Calculated properties

(100)-oriented Cl5Fr2OTa surface in I4mm, 7.1 Å film
functional: HISS
remark: doubtful: it includes the strain energy of another functional's geometry
E_surf: 0.1 J/m2

(11-20)-oriented AuPd2Pt surface in C2/m, 8.3 Å film
functional: PET-OMat-S (machine-learned potential)
E_surf: 1.5 J/m2

Ga2O3 (gallia) in Pbcn, (100)-oriented surface, 3.7 Å film
functional: r2SCAN meta-GGA
E_surf: 1.4 J/m2

(10-10)-oriented Pd2Pt3Zn4 surface in P-3m1, 11.1 Å film
functional: HISS
remark: doubtful: it includes the strain energy of another functional's geometry
E_surf: 1.7 J/m2

(100)-oriented P2PdRhSr surface in I-4m2, 6.2 Å film
functional: r2SCAN meta-GGA
E_surf: 0.9 J/m2

(10-10)-oriented Ge3La2Zn6 surface in P-62m, 6.6 Å film
functional: DFT (PBEsol)
E_surf: 1.1 J/m2

(0001)-oriented Rh3Ta surface in P63/mmc, 8.8 Å film
functional: r2SCAN meta-GGA
E_surf: 2.6 J/m2

Fe2Al3 in I4/mmm, (001) surface, 7.1 Å film
functional: WC
remark: doubtful: it includes the strain energy of another functional's geometry
E_surf: 1.4 J/m2

(100)-oriented monoclinic lutetium(III) oxide surface, 17.9 Å film
functional: HSE06 hybrid DFT
E_surf: 1.3 J/m2

(110)-oriented Mo2V9 surface in C2/m, 7.9 Å film
functional: PET-OMAD-S (machine-learned potential)
E_surf: 2.8 J/m2

(010)-oriented GaInSb2 surface in Pmc21, 7.7 Å film
functional: HISS
remark: doubtful: it includes the strain energy of another functional's geometry
E_surf: 0.5 J/m2

(11-20)-oriented LaLi2NaP2 surface in P-3m1, 4.3 Å film
functional: PET-OMat-S+D3(BJ) (machine-learned potential)
E_surf: 1.0 J/m2

(100)-oriented AlBaGeZn2 surface in I4mm, 13.3 Å film
functional: HISS+SOC
remark: doubtful: it includes the strain energy of another functional's geometry
E_surf: 0.8 J/m2

(010)-oriented Fe4MnNi2Pt surface in Cm, 6.8 Å film
functional: optPBE-vdW
remark: doubtful: it includes the strain energy of another functional's geometry
E_surf: 2.1 J/m2

(11-20)-oriented BaP2Pd2Sr surface in P-3m1, 6.2 Å film
functional: r2SCAN meta-GGA
E_surf: 1.0 J/m2

(010)-oriented In3Ir2TiZr2 surface in Amm2, 19.3 Å film
functional: HSE06 hybrid DFT
remark: doubtful: it includes the strain energy of another functional's geometry
E_surf: 1.9 J/m2